DFT results

Sn2GeSiO8 (I-4), +1.6% biaxial strain in the (110) plane, other dimensions held; PBEsol; strain energy 5.714 meV/atom; half-trace of the in-plane stress tensor (compression negative) 5.952 GPa
Ni4Cd3Si3 (Pm), +2.4% biaxial strain in the (100) plane; SevenNet-l3i5 (machine-learned potential); strain energy 9.339 meV/atom; half-trace of the in-plane stress tensor (compression negative) 4.076 GPa
Sb3GaSe4Te2, 2D form, +6% biaxial strain in its plane; PBE; strain energy 22.89 meV/atom; average in-plane stress σ_2D (+ tensile, − compressive) 2.146 N/m
ordered Mg0.5Zn0.5O (P3m1), -2.4% uniaxial strain along [11-20], other dimensions held; PBE; strain energy 4.570 meV/atom; uniaxial stress (tension positive) -4.724 GPa
Co3GeSi2 (Cmmm), +2% biaxial strain in the (010) plane; PET-OMat-S (machine-learned potential); strain energy 5.161 meV/atom; half-trace of the in-plane stress tensor (compression negative) 3.502 GPa
NaFeN (P6_3mc), +1% biaxial strain in the (10-10) plane; PBE; strain energy 1.232 meV/atom; half-trace of the in-plane stress tensor (compression negative) 1.584 GPa
ordered HfSSe0.5Te0.5 (Pm), -1% uniaxial strain along [010]; PBE+D3(BJ); strain energy 0.813 meV/atom; uniaxial stress (tension positive) -0.982 GPa
BaSb2 (P2_1/m), +1.2% uniaxial strain along [001]; PBEsol; strain energy 0.339 meV/atom; uniaxial stress (tension positive) 0.258 GPa
ordered Cd0.625Hg0.375S0.875Se0.125 (R3m), +4.5% uniaxial strain along [0001]; LDA; strain energy 10.12 meV/atom; uniaxial stress (tension positive) 3.070 GPa
Co3Ni3Sb2 (P4mm), -0.5% uniaxial strain along [100]; SevenNet-l3i5 (machine-learned potential); strain energy 0.134 meV/atom; uniaxial stress (tension positive) -0.682 GPa
4H-SiC, +1.5% biaxial strain in the (0001) plane; revPBE; strain energy 7.570 meV/atom; half-trace of the in-plane stress tensor (compression negative) 7.975 GPa
TiSiO4 (P-6m2), +1% uniaxial strain along [11-20], other dimensions held; rigid-ion Morse (force field); strain energy 0.987 meV/atom; uniaxial stress (tension positive) 1.571 GPa
TiRh (P4/mmm), -3% biaxial strain in the (110) plane, other dimensions held; PET-OMAD-S (machine-learned potential); strain energy 36.46 meV/atom; half-trace of the in-plane stress tensor (compression negative) -14.52 GPa
Zr2Se3Te (Cm), -1% biaxial strain in the (100) plane; PBE+D3(BJ); strain energy 1.838 meV/atom; half-trace of the in-plane stress tensor (compression negative) -1.103 GPa
β-V2N (P-31m), +1% uniaxial strain along [11-20], other dimensions held; PET-OMAD-S (machine-learned potential); strain energy 1.302 meV/atom; uniaxial stress (tension positive) 4.141 GPa
AuNiPdSn (P3m1), -1.2% biaxial strain in the (11-20) plane; PET-MAD-S 1.6 (machine-learned potential); strain energy 2.009 meV/atom; half-trace of the in-plane stress tensor (compression negative) -1.563 GPa